compound	space group	system	theory	remark	surface energy σ [J/m2]
VCrCsCl$_6$ (11-20)	P312	slab thickness = 6.2 Å	r²SCAN	-	0.26
Sn$_3$HgSbAs (010)	P2$_1$/m	slab thickness = 8.2 Å	r²SCAN	-	0.34
Zr8Cu	I4/mmm	(001) surface, 6.3 Å film	PET-MAD-S 1.6 (machine-learned potential)	-	1.61
PdRhIr (10-11)	P-3m1	slab thickness = 9.2 Å	PET-OMat-S (machine-learned potential)	-	1.95
Sc3Pt2	P-3m1	(10-10) surface, 7.9 Å film	SCAN+rVV10	doubtful: it includes the strain energy of another functional's geometry	2.01
CaHgBr2	R-3m	(11-20) surface, 6.2 Å film	rev-vdW-DF2	doubtful: it includes the strain energy of another functional's geometry	0.35
InAl2N3	Imm2	(010) surface, 14.6 Å film	PET-OMat-S (machine-learned potential)	-	2.13
AlCuNi (001)	Cmcm	slab thickness = 5.7 Å	HSE06	doubtful: it includes the strain energy of another functional's geometry	1.92